Calculated properties

Formula, Symmetry, Case, Functional, Remark, Result
"single indium adatom at an A-type step, with its square microfacet, on Al(111)", -, -, r2SCAN+rVV10, this method missed its lab check on metal adatoms, energy change on adsorbing a free atom at the step's foot (negative if bound) -2.975 eV
Ti→W substitution at the coincident-site-lattice interface of C54 TiSi2(001) and two-layer graphene, -, "substituting on the most compressed Ti site, one solute atom per 0.59 nm², matched at 1:4 surface cells, rotated by 0.1°, graphene strained by -2.8% and -3.4%, with a the shortest axis and c the longest", r2SCAN+rVV10, "not checked against measurements; an idealized interface, with no sites tried inside the graphene", energy change on moving the solute from a substitutional site in bulk TiSi2 to the segregation site 0.18 eV
baddeleyite-type hafnium(IV) oxide, -, "defect pair of Mg incorporated on the Hf sublattice and S incorporated on the O sublattice (Mg(Hf)–S(O)), charge -1, spin 1/2, on the O site with 3 Hf at a mean 2.08 Å, about C1 symmetry, nucleus: Mg with 4 O at 1.95 to 2.21 Å and 1 S at 2.36 Å, part of the defect, 2.36 Å from the atom with the most spin", DD-PBE0 on HSE06 geometries, this charge is never the stable one, ²⁵Mg quadrupolar coupling constant CQ -8.00 MHz; atomic spin population (Voronoi partitioning) 0.009 electrons
gas-phase dissociative electron attachment e⁻ + PtCl2(tmeda) → PtCl(tmeda)⁻ (rearranged) + Cl, -, tmeda: tetramethylethylenediamine, ωB97M-V//ωB97X-D3(BJ), not checked against measurements, thermochemical threshold at 0 K 3.09 eV
corundum (aluminum(III) oxide), -, "F incorporated on the O sublattice (F(O)), net charge -1, off-centre F in the optimised geometry, akin to an interstitial with an adjacent vacancy", PBEsol (partly with r2SCAN force constants) + T-matrix, not checked against measurements; the defect's scattering is probably a little low; a charged defect's resonance can depend on the cell's size, "ν_res, lowest resonant scattering frequency of phonons, sharp or broad, from phase shifts 3.0 THz"
a Si dangling bond (backed by three O) near the interface of SiO2 on Si0.5Ge0.5(001) strained to Si, -, "3.6 Å into the amorphous SiO2 from interface 2, total charge 0, reaction: Si• + HF → Si-F + H", LC-ωPBE, one path at one site in one model; not checked against measurements, "reaction energy referenced to isolated reactants, with the products fully separated -1.07 eV"
zinc-blende InAs, F-43m, "La on In's site, neutral", DFT (r2SCAN), the host's gap nearly or wholly closes in this functional, force constant k of the La–As stretch (4 nearest As atoms) 5.5 eV/Å²
gaseous Ir(C2H4), -, name: (ethylene)iridium, G0W0@ωB97X-D3(BJ)//ωB97X-D3(BJ), not checked against measurements, "electron binding energy of occupied level 7, numbered downward from the highest with degenerate levels taken together 9.4 eV; electron binding energy of occupied level 8, numbered downward from the highest with degenerate levels taken together 9.8 eV; electron binding energy of occupied level 9, numbered downward from the highest with degenerate levels taken together 11.3 eV; electron binding energy of occupied level 10, numbered downward from the highest with degenerate levels taken together 13.0 eV; electron binding energy of occupied level 11, numbered downward from the highest with degenerate levels taken together 15.0 eV; electron binding energy of occupied level 12, numbered downward from the highest with degenerate levels taken together 15.9 eV"